compound & symmetry & case & method & remark & result \\
\hline
otherwise uncovered Si$_{0.5}$Ge$_{0.5}$(001)-2×1, commensurate with the silicon lattice at −2.0% strain & - & reaction H* + H* → H2(g) (recombinative desorption) at neighbouring atoms of two dimers in one row (Si-H and Si-H), in-plane supercell area 2.36 nm² & transition-state theory on RPBE//r2SCAN+rVV10 & r2SCAN+rVV10 missed its lab check on barriers; a higher saddle may lie on the way; one random arrangement of the alloy & base-10 logarithm of the barrier-crossing rate constant in s⁻¹ at 400 °C -1.4; base-10 logarithm of the barrier-crossing rate constant in s⁻¹ at 600 °C 2.2; base-10 logarithm of the barrier-crossing rate constant in s⁻¹ at 800 °C 4.5; base-10 logarithm of the barrier-crossing rate constant in s⁻¹ at 1000 °C 6.1 \\
α-cristobalite SiO$_{2}$ cut along the (101) plane and hydroxylated to 4.9 Q³ Si–OH groups per nm² & - & etch step (*O)3SiF + PF5(g) → (*O)2SiF2 + *OPF4 (PF5 breaking the Si-O back bond), A$_{cell}$ = 1.63 nm² & r2SCAN+rVV10 & charges from the smooth valence density & summed Bader partial charge of the atoms supplied by the gas (transition state) -0.12 e; net Bader charge on the atoms originating from the gas, with the products adsorbed -0.13 e \\
gaseous Htriaz & - & name: 1,3-diisopropyltriazene & ωB97X-D3(BJ) & - & length of the longest nitrogen–nitrogen bond 1.342 Å; d(N-H) 1.008 Å \\
N on O's site in amorphous Ga2O3 & - & at an O site originally bonded to Ga at 1.83 Å, Ga at 1.91 Å, Ga at 1.92 Å, Fermi level at the conduction band minimum, against ½N2 and ½O2 & DD-PBE0 & a learned potential made the glass; not checked against measurements, and a related check on crystals missed; a single hole may be bound too weakly; one site in one model & defect formation energy, q = 0 4.44 eV \\
first transition state in the aqueous oxidation of the Si-Si bond of SiH(SiH3)(OH)-SiH3 (a cluster model of silicon) by peracetic acid & - & 3 further explicit waters, etchant at 1 mol/L, multistep oxidation; at this point: Si-O forms and 2 H transfers & ωB97M-V/SMD//B3LYP-D4 & - & WBI(Si–Si_leaving) 0.94; partial charge on the central Si from IAO population analysis 0.70 e; IAO atomic charge on the departing Si atom 0.31 e; WBI of the forming Si–O bond 0.33 \\
hydroxylated m-ZrO$_{2}$($\bar{1}$11) with 4.5 bridging OH/nm² & - & dicarbonyl(methylcyclopentadienyl)(nitrosyl)molybdenum adsorbed, in-plane cell area 1.33 nm² & transition-state theory on r2SCAN+rVV10 & not checked against measurements & Arrhenius E$_{des}$ for intact molecular desorption at 250 °C 0.97 eV; lg(A/s⁻¹) for desorption of the undissociated molecule, T = 250 °C 18.9; log10 of the molecular desorption rate constant in s⁻¹ at 150 °C 7.3; log10 of the molecular desorption rate constant in s⁻¹ at 250 °C 9.6; log10 of the molecular desorption rate constant in s⁻¹ at 350 °C 11.1; log10 of the molecular desorption rate constant in s⁻¹ at 450 °C 12.1 \\
bare amorphous InGaZnO$_{4}$ substrate & - & Si atom (bonded to 3 Cl and Si) of intact adsorbed Si2Cl6, θ = 0.86 nm⁻² & r2SCAN ΔSCF on r2SCAN+rVV10 geometries & not checked against measurements; one small patch, and a learned potential made the glass; at best metastable, as a reacted form is lower & BE(Si 2p3/2) − BE(Si 2p3/2, Si bonded to 3 Cl and Si in Si$_{2}$Cl$_{6}$ gas) -0.92 eV; initial-state contribution to the Si 2p3/2 core-level shift relative to Si bonded to 3 Cl and Si in gas-phase Si$_{2}$Cl$_{6}$ 0.14 eV; Si 2p3/2 BE shift due to final-state effects (ref. Si bound to 3 Cl and Si in Si$_{2}$Cl$_{6}$ vapour) -1.06 eV \\
NiI$_{2}$* → NiI* + I* on Ni(111) & - & - & optB88-vdW//rev-vdW-DF2 & this method puts whole depositions too far uphill & energy of reaction with all species adsorbed separately 0.24 eV \\
gaseous BClI2 & - & name: chlorodiiodoborane & ωB97M-V//ωB97X-D3(BJ) & - & energy change of the cation on relaxation from the neutral geometry (with rearrangement) -0.31 eV; ΔE for anion relaxation from the neutral equilibrium structure -0.38 eV \\
acid hydrolysis of the Si–O bond in the SiO$_{2}$ cluster model Si(OH)$_{2}$F-OSi(OH)$_{3}$ by aqueous H$_{3}$O⁺ & - & associative pathway, 3 additional explicit waters, etchant concentration 1 mol/L & ωB97M-V/SMD//B3LYP-D4 & this method missed its lab check; probably too high, as the hydronium must stay beside the bond & gas-phase electronic contribution to ΔG‡ at 25 °C 15.0 kJ/mol; continuum solvation contribution to ΔG‡ at 25 °C -25.7 kJ/mol; zero-point vibrational energy (ZPVE) contribution to the Gibbs energy of activation at 25 °C 23.3 kJ/mol; thermal enthalpy correction to ΔG‡ (excluding ZPE) at 25 °C -10.8 kJ/mol; −TΔ‡S (25 °C) 79.0 kJ/mol \\
freestanding (210)-oriented antipolar Pbca Hf$_{0.5}$Zr$_{0.5}$O$_{2}$ thin film with a thickness of 3 cation layers & - & indices in the a, b, c = 10.0, 5.2, 5.1 Å setting, Hf/Zr alternating plane by plane, adsorbate-free & r2SCAN+rVV10 & not checked against measurements; it may have no barrier to the lower form; only metastable & magnitude of the lateral cation–anion polar displacement at the film's mid-thickness 0.088 Å; absolute value of the out-of-plane polar displacement u$_{OOP}$ (cations relative to anions, slab centre) 0.086 Å \\
Si(100)-(2×1), with one H on each dimer atom & - & band of the Si-H stretch of SiH bonded to three Si (3 modes per cell) at the reacting site before the step Si-H* + Si(nPr)Cl3 → Si-Si(nPr)Cl2* + HCl, 1.2 nm² cell & r2SCAN+rVV10 & - & position of the band's lowest-lying mode in the harmonic approximation 2155 cm^-1; ω$_{harm}$ (highest mode of the band) 2159 cm^-1 \\
free-standing HfO$_{2}$ slab (parent phase: monoclinic P21/c, orientation: (010), cation layers: 6) & - & 2 HF adsorbed on each surface per 26 Å² cell & r2SCAN+rVV10 & the same calculation in HSE06 missed its lab check; sensitive to the arrangement of H; the k-mesh can miss a band edge & mean bulk-based ionization potential (IP) of the top and bottom surfaces 7.55 eV \\
rutile TiO2 with 1 Sc for Ti and 1 P for Ti in 8 formula units & - & lowest arrangement found, stress-free, space group Cm, the ideal rutile cell's axes a ≤ b & r2SCAN+rVV10 & not checked against measurements & lattice parameter a 4.598 Å; b-axis length 4.598 Å; c 2.941 Å; volume per f.u. 31.07 Å³; maximum deviation of the cell angles from 90° 2.1 ° \\
gaseous ZrF3(NH2) & - & name: amidotrifluorozirconium & ωB97M-V//ωB97X-D3(BJ) & - & contribution of zirconium 4d atomic orbitals to the molecular orbital holding the excess electron in the relaxed anion 54 %; contribution of zirconium 5s atomic orbitals to the molecular orbital holding the excess electron in the relaxed anion 34 %; excess-electron orbital weight outside the occupied free-atom shells (relaxed anion) 6 %; root-mean-square orbital radius r$_{rms}$ of the excess electron (relaxed anion) 1.9 Å \\
NbRh & P2/m & - & r2SCAN+SOC & not checked against measurements; the lattice has imaginary phonons at 295 K in one or more functionals & S$_{F}$, summed over both spins 38.7 Å⁻²; Fermi velocity averaged over the Fermi surface 4.69 ×10⁵ m/s; g(E$_{F}$), electronic density of states per atom at the Fermi level 0.956 states/(eV atom) \\
Ge-substituted anatase TiO$_{2}$ (3 Ge on Ti sites per 8 formula units) & - & one SQS supercell relaxed to zero stress, P2 symmetry, parent anatase axes, a ≤ b & PBEsol & not checked against measurements & lattice parameter a 3.741 Å; b-axis length 3.741 Å; c 9.488 Å; volume per f.u. 33.20 Å³; maximum deviation of the cell angles from 90° 0.2 ° \\
bilayer of a-La$_{2}$O$_{3}$ on top of a-SiO$_{2}$ & - & O atom (bonded to 1 Si at 1.61 Å and 2 La at 2.59 to 2.63 Å; 0.6 Å into the amorphous La2O3 from the interface) in a stack & HSE06 & one small model of the interface & ground-state intrinsic atomic orbital charge q$_{IAO}$ of O -0.90 e \\
(0001)-oriented wurtzite GaN between shorted (111)-oriented copper electrodes & - & 8 cation planes thick, fcc Cu strained to fit the film, abrupt single-domain model, at the interface that the polarization points away from & r2SCAN+rVV10 & not checked against measurements & interplanar distance from the film's interfacial cation layer to the nearest electrode plane 2.58 Å; buckling of the first electrode layer 0.20 Å; Bader charge summed over the near half of the electrode, per interface area 3.59 e/nm²; mean QTAIM charge of the outermost N atoms in the film -1.51 e; maximum protrusion of film nitrogen beyond the film's outermost cations 0.73 Å \\
free-standing (100) film of 3 cation layers cut from body-centred tetragonal (P42/mnm) GaN & - & indices based on a 5.5 × 5.5 × 3.2 Å unit cell, bare surfaces & one-shot HSE06 on r2SCAN+rVV10 orbitals and geometries & not checked against measurements; the k-mesh can miss a band edge & electron affinity (EA) based on the bulk conduction band edge, averaged over the top and bottom surfaces 3.29 eV \\
the aqueous cleavage of the Si-N bond of Si(NH2)3-NHSi(CH3)3 (a cluster model of SiCN) by acid hydrolysis with H3O⁺ & - & 3 further explicit waters, etchant at 1 mol/L, associative path & ωB97M-V/C-PCM//B3LYP-D4 & this method missed its lab check; in ωB97M-V/SMD it lies below a neighboring minimum, so is no barrier from that side & Gibbs free energy change at 25 °C from the separated reactants to transition state 4 (H-transfer step) -33.5 kJ/mol \\
HCOO* → HCO* + O* on Rh(111) & - & - & RPBE//rev-vdW-DF2 & not checked against measurements & energy of reaction with all species adsorbed separately 0.52 eV \\
N impurity at the Σ9 (114)[1$\bar{1}$0] symmetric tilt grain boundary in face-centered cubic Ir & - & Γ = 1/1.25 atoms/nm² & RPBE & only its sign in r2SCAN was checked against measurements; the parted cell's thin grains changed as it relaxed & Rice-Wang embrittlement energy per solute atom, signed negative for embrittlers and positive for cohesion enhancers, solute at its lowest-energy site on either fracture surface -1.93 eV \\
AlHCl$_{2}$* → AlHCl* + Cl* on Mo(110) & - & - & rev-vdW-DF2 & this method missed its lab check; no saddle was found on the path & activation energy along the proposed path, from the adsorbed reactant 0.00 eV; apparent activation energy along the proposed path, relative to the reactant in the gas phase -2.60 eV \\
amorphous MoO$_{3}$ with 4.1 × 10¹⁴ OH/cm² (model of Mo native oxide) & - & reaction OH* + BuSH → SBu* + H2O (BuSH = butanethiol), in-plane cell area 1.46 nm² & optB88-vdW//r2SCAN+rVV10 & r2SCAN+rVV10 missed its lab check on barriers; one patch of a glass that a learned potential made & transition-state energy relative to the adsorbed state 0.93 eV; TS energy relative to separated reactants -0.10 eV \\
bare 4H-SiC(11-20) & - & recoil ejection of C from the surface, kick along the outward normal to the C atom, which has 3 C-Si bonds to the surface and is outermost, 1.07 nm² cell at 0 K & r2SCAN molecular dynamics & not checked against measurements; from the kinematics of one elastic head-on hit from behind, so not a sputtering threshold & He ion energy required to give the threshold recoil in a head-on elastic collision 14.2 eV; Ne ion energy required to give the threshold recoil in a head-on elastic collision 11.4 eV; Ar ion energy required to give the threshold recoil in a head-on elastic collision 15.0 eV; Kr ion energy required to give the threshold recoil in a head-on elastic collision 24.4 eV; Xe ion energy required to give the threshold recoil in a head-on elastic collision 34.8 eV; minimum electron kinetic energy needed to reach the recoil threshold 55.5 keV \\
nitrided SiO2 on 4H-SiC(11-20) & - & Si atom (bonded to 4 O at 1.61 to 1.62 Å; 5.6 Å into the amorphous SiO2 from the interface) in a stack & r2SCAN ΔSCF on HSE06 geometries & atoms' shifts narrowly missed their lab check; one small model of the interface; the frozen core made Si's shifts 12% too large in test molecules; includes this model's interface dipole & Si 2p XPS peak shift toward higher binding energy from the average position inside the 4H-SiC 2.76 eV \\
Bi/1H-WS$_{2}$ free-standing monolayer with one S2 double vacancy, both S atoms of a column removed (one Bi atom) & - & - & HSE06+rVV10 on r2SCAN+rVV10 geometries & not checked against measurements & trans-sheet penetration energy barrier measured from the as-landed position 4.91 eV \\
5-layer MoSe$_{2}$ with AbA CaC AbA CaC AbA stacking & - & atomic planes listed from the bottom, A/B/C for anions and a/b/c for cations & optB86b-vdW & not checked against measurements & in-plane lattice constant held at the single-layer value 3.291 Å; areal binding energy per interlayer interface 24.97 meV Å⁻²; potential step (top vacuum minus bottom vacuum) 0.0 mV; perpendicular 2D polarization P$_{⊥}$ (positive from bottom to top) 0.000 pC/m \\
AsH$_{3}$ adsorbed on the (0001) face of β-Si$_{3}$N$_{4}$ carrying 6.0 × 10¹⁴ cm⁻² NH$_{2}$ and 6.0 × 10¹⁴ cm⁻² NH & - & coverage 0.67 × 10¹⁴ cm⁻², molecular state & r2SCAN+rVV10 & not checked against measurements & E$_{ads}$ (negative for stable adsorption) -0.25 eV \\
interstitial O at the (112)[1-10] symmetric tilt grain boundary in θ-CuAl2 & - & 1.21 solute atoms per nm² & r2SCAN + Landauer transport & this method missed its lab check on pure metals' clean boundaries; may include another fault beside the boundary; a lower structure may exist; may not be converged & ΔRA relative to the clean boundary 0.13 fΩ m²; area-specific resistance 0.718 fΩ m²; mean electron reflectance 41.7 %; G/A (Landauer) 0.5806 ×10¹⁵ S/m² \\
step with initial state cyclo[C(C(CH$_{2}$)(CH$_{3}$))CHCHC(CH$_{3}$)CHCH]* and final state cyclo[C(C(CH)(CH$_{3}$))CHCHC(CH$_{3}$)CHCH]* + H* on Ru (0001) & - & - & rev-vdW-DF2 & this method missed its lab check & barrier height from the adsorbed reactant to the transition state 0.44 eV; transition-state energy relative to the gas-phase reactant -3.55 eV \\